## gaseous AlHF⁺, singlet, cation of: fluorohydridoaluminium
ωB97X-D3(BJ) results
Hirshfeld charge on the Al atom: 1.21 e
Hirshfeld charge on the H atom: 0.00 e
Hirshfeld charge on the F atom: -0.21 e

## gaseous Al(SiH3)3⁻, doublet, anion of: tris(silyl)aluminium
ωB97X-D3(BJ) results
Hirshfeld charge on the Al atom: -0.05 e
Hirshfeld charge on each silyl ligand: -0.32 e
Hirshfeld spin population on the Al atom: 0.66
Hirshfeld spin population on each silyl ligand: 0.11

## gaseous AlMe2(OSiMe3)⁺, doublet, cation of: dimethyl(trimethylsiloxo)aluminium
ωB97X-D3(BJ) results
Hirshfeld charge on the Al atom: 0.78 e
least positive Hirshfeld charge on one methyl ligand: 0.03 e
most positive Hirshfeld charge on one methyl ligand: 0.29 e
Hirshfeld charge on the trimethylsiloxo ligand: -0.10 e
Hirshfeld spin population on the Al atom: 0.11
lowest Hirshfeld spin population on one methyl ligand: 0.15

## gaseous Al(iPr)Cl2⁺, doublet, cation of: dichloro(isopropyl)aluminium
ωB97X-D3(BJ) results
Hirshfeld charge on the Al atom: 0.63 e
Hirshfeld charge on the isopropyl ligand: 0.54 e
Hirshfeld charge on each Cl atom: -0.09 e
Hirshfeld spin population on the Al atom: 0.14
Hirshfeld spin population on the isopropyl ligand: 0.79
Hirshfeld spin population on each Cl atom: 0.03

## gaseous AlHI2⁺, doublet, cation of: hydridodiiodoaluminium
ωB97X-D3(BJ) results
Hirshfeld charge on the Al atom: 0.60 e
Hirshfeld charge on the H atom: -0.07 e
Hirshfeld charge on each I atom: 0.23 e
Hirshfeld spin population on the Al atom: 0.01
Hirshfeld spin population on the H atom: 0.00
Hirshfeld spin population on each I atom: 0.50

## gaseous AlCl(NCO), name: chloro(isocyanato)aluminium
ωB97X-D3(BJ) results
Hirshfeld charge on the Al atom: 0.50 e
Hirshfeld charge on the Cl atom: -0.20 e
Hirshfeld charge on the isocyanato ligand: -0.29 e
Hirshfeld spin population on the Al atom: 0.81
Hirshfeld spin population on the Cl atom: 0.10
Hirshfeld spin population on the isocyanato ligand: 0.08

## gaseous AlBr2I⁻, doublet, anion of: dibromoiodoaluminium
ωB97X-D3(BJ) results
Hirshfeld charge on the Al atom: 0.06 e
Hirshfeld charge on each Br atom: -0.35 e
Hirshfeld charge on the I atom: -0.35 e
Hirshfeld spin population on the Al atom: 0.70
Hirshfeld spin population on each Br atom: 0.09
Hirshfeld spin population on the I atom: 0.12

## gaseous AlMe2(SH)⁺, doublet, cation of: dimethyl(sulfanyl)aluminium
ωB97X-D3(BJ) results
Hirshfeld charge on the Al atom: 0.69 e
Hirshfeld charge on each methyl ligand: -0.06 e
Hirshfeld charge on the sulfanyl ligand: 0.42 e
Hirshfeld spin population on the Al atom: 0.03
Hirshfeld spin population on each methyl ligand: 0.03
Hirshfeld spin population on the sulfanyl ligand: 0.92

## gaseous AlH2(NHtBu)⁻, doublet, anion of: (tert-butylamido)dihydridoaluminium
ωB97X-D3(BJ) results
remark: the ion is at best metastable
Hirshfeld charge on the Al atom: -0.09 e
Hirshfeld charge on each lone H on the central Al: -0.24 e
Hirshfeld charge on the tert-butylamido ligand: -0.43 e
Hirshfeld spin population on the Al atom: 0.76
Hirshfeld spin population on each lone H on the central Al: 0.05
Hirshfeld spin population on the tert-butylamido ligand: 0.14

## gaseous AlBr3(PMe3)⁺, doublet, cation of: tribromo(trimethylphosphine)aluminium
ωB97X-D3(BJ) results
Hirshfeld charge on the Al atom: 0.39 e
Hirshfeld charge on each Br atom: -0.08 e
Hirshfeld charge on the trimethylphosphine ligand: 0.86 e
Hirshfeld spin population on the Al atom: 0.06
Hirshfeld spin population on each Br atom: 0.10
Hirshfeld spin population on the trimethylphosphine ligand: 0.70

## gaseous AlPhCl2⁺, doublet, cation of: dichloro(phenyl)aluminium
ωB97X-D3(BJ) results
Hirshfeld charge on the Al atom: 0.59 e
Hirshfeld charge on the phenyl ligand: 0.70 e
Hirshfeld charge on each Cl atom: -0.14 e
Hirshfeld spin population on the Al atom: 0.00
Hirshfeld spin population on the phenyl ligand: 1
Hirshfeld spin population on each Cl atom: 0.00

## gaseous AlCl(OSiH3)⁻, singlet, anion of: chloro(siloxo)aluminium
ωB97X-D3(BJ) results
Hirshfeld charge on the Al atom: -0.08 e
Hirshfeld charge on the Cl atom: -0.41 e
Hirshfeld charge on the siloxo ligand: -0.52 e

## gaseous AlH3(thf)⁺, doublet, cation of: trihydrido(tetrahydrofuran)aluminium
ωB97X-D3(BJ) results
Hirshfeld charge on the Al atom: 0.59 e
least positive Hirshfeld charge on one lone H on the central Al: -0.11 e
most positive Hirshfeld charge on one lone H on the central Al: 0.00 e
Hirshfeld charge on the tetrahydrofuran ligand: 0.52 e
Hirshfeld spin population on the Al atom: 0.31
lowest Hirshfeld spin population on one lone H on the central Al: 0.00

## gaseous AlH(nPr), name: hydrido(propyl)aluminium
ωB97X-D3(BJ) results
Hirshfeld charge on the Al atom: 0.32 e
Hirshfeld charge on the lone H on the central Al: -0.17 e
Hirshfeld charge on the propyl ligand: -0.16 e
Hirshfeld spin population on the Al atom: 0.79
Hirshfeld spin population on the lone H on the central Al: 0.08
Hirshfeld spin population on the propyl ligand: 0.13

## gaseous AlH2(NMe3)⁻, singlet, anion of: dihydrido(trimethylamine)aluminium
ωB97X-D3(BJ) results
Hirshfeld charge on the Al atom: -0.45 e
Hirshfeld charge on each lone H on the central Al: -0.26 e
Hirshfeld charge on the trimethylamine ligand: -0.03 e

## gaseous AlMe(OSiMe3), name: methyl(trimethylsiloxo)aluminium
ωB97X-D3(BJ) results
Hirshfeld charge on the Al atom: 0.43 e
Hirshfeld charge on the methyl ligand: -0.16 e
Hirshfeld charge on the trimethylsiloxo ligand: -0.27 e
Hirshfeld spin population on the Al atom: 0.77
Hirshfeld spin population on the methyl ligand: 0.15
Hirshfeld spin population on the trimethylsiloxo ligand: 0.08

## gaseous Al(O)Me, name: methyloxoaluminium
ωB97X-D3(BJ) results
Hirshfeld charge on the Al atom: 0.69 e
Hirshfeld charge on the O atom: -0.61 e
Hirshfeld charge on the methyl ligand: -0.08 e

## gaseous Al(NEtMe)2⁺, singlet, cation of: bis(ethylmethylamido)aluminium
ωB97X-D3(BJ) results
Hirshfeld charge on the Al atom: 0.68 e
Hirshfeld charge on each ethylmethylamido ligand: 0.16 e

## gaseous AlMe3(NMe3), name: trimethyl(trimethylamine)aluminium
ωB97X-D3(BJ) results
Hirshfeld charge on the Al atom: 0.41 e
Hirshfeld charge on each methyl ligand: -0.25 e
Hirshfeld charge on the trimethylamine ligand: 0.34 e

## gaseous AlMe(SH), name: methyl(sulfanyl)aluminium
ωB97X-D3(BJ) results
Hirshfeld charge on the Al atom: 0.34 e
Hirshfeld charge on the methyl ligand: -0.17 e
Hirshfeld charge on the sulfanyl ligand: -0.18 e
Hirshfeld spin population on the Al atom: 0.77
Hirshfeld spin population on the methyl ligand: 0.12
Hirshfeld spin population on the sulfanyl ligand: 0.11

## gaseous AlOI⁻, doublet, anion of: iodooxoaluminium
ωB97X-D3(BJ) results
Hirshfeld charge on the Al atom: 0.09 e
Hirshfeld charge on the O atom: -0.70 e
Hirshfeld charge on the I atom: -0.39 e
Hirshfeld spin population on the Al atom: 0.68
Hirshfeld spin population on the O atom: 0.16
Hirshfeld spin population on the I atom: 0.17

## gaseous AlCl2Br, name: bromodichloroaluminium
ωB97X-D3(BJ) results
Hirshfeld charge on the Al atom: 0.51 e
Hirshfeld charge on each Cl atom: -0.18 e
Hirshfeld charge on the Br atom: -0.15 e

## gaseous AlH(CF3)⁻, singlet, anion of: hydrido(trifluoromethyl)aluminium
ωB97X-D3(BJ) results
Hirshfeld charge on the Al atom: -0.23 e
Hirshfeld charge on the H atom: -0.26 e
Hirshfeld charge on the trifluoromethyl ligand: -0.51 e

## gaseous AlHMe2⁺, doublet, cation of: hydridodimethylaluminium (DMAH)
ωB97X-D3(BJ) results
Hirshfeld charge on the Al atom: 0.78 e
Hirshfeld charge on the lone H on the central Al: -0.08 e
least positive Hirshfeld charge on one methyl ligand: 0.00 e
most positive Hirshfeld charge on one methyl ligand: 0.31 e
Hirshfeld spin population on the Al atom: 0.15
Hirshfeld spin population on the lone H on the central Al: 0.03

## gaseous Al(vinyl)Cl⁻, singlet, anion of: chloro(vinyl)aluminium
ωB97X-D3(BJ) results
Hirshfeld charge on the Al atom: -0.14 e
Hirshfeld charge on the vinyl ligand: -0.43 e
Hirshfeld charge on the Cl atom: -0.43 e

## gaseous Al(vinyl), name: vinylaluminium
ωB97X-D3(BJ) results
Hirshfeld charge on the Al atom: 0.23 e
Hirshfeld charge on the vinyl ligand: -0.23 e

## gaseous AlH2(OMe)⁺, doublet, cation of: dihydrido(methoxo)aluminium
ωB97X-D3(BJ) results
Hirshfeld charge on the Al atom: 0.77 e
Hirshfeld charge on each lone H on the central Al: -0.08 e
Hirshfeld charge on the methoxo ligand: 0.39 e
Hirshfeld spin population on the Al atom: 0.02
Hirshfeld spin population on each lone H on the central Al: 0.04
Hirshfeld spin population on the methoxo ligand: 0.90

## gaseous AlMe(iPr)⁻, singlet, anion of: isopropyl(methyl)aluminium
ωB97X-D3(BJ) results
Hirshfeld charge on the Al atom: -0.18 e
Hirshfeld charge on the methyl ligand: -0.38 e
Hirshfeld charge on the isopropyl ligand: -0.44 e

## gaseous AlCp⁺, doublet, cation of: (cyclopentadienyl)aluminium
ωB97X-D3(BJ) results
Hirshfeld charge on the Al atom: 0.67 e
Hirshfeld charge on the cyclopentadienyl ligand: 0.33 e
Hirshfeld spin population on the Al atom: 0.85
Hirshfeld spin population on the cyclopentadienyl ligand: 0.14

## gaseous AlFI2, name: fluorodiiodoaluminium
ωB97X-D3(BJ) results
Hirshfeld charge on the Al atom: 0.50 e
Hirshfeld charge on the F atom: -0.29 e
Hirshfeld charge on each I atom: -0.10 e

## gaseous Al(allyl)3⁻, doublet, rearranged, anion of: tris(allyl)aluminium
ωB97X-D3(BJ) results
Hirshfeld charge on the Al atom: 0.43 e
Hirshfeld spin population on the Al atom: 0.09

## gaseous AlH2F, name: fluorodihydridoaluminium
ωB97X-D3(BJ) results
Hirshfeld charge on the Al atom: 0.61 e
Hirshfeld charge on each H atom: -0.15 e
Hirshfeld charge on the F atom: -0.31 e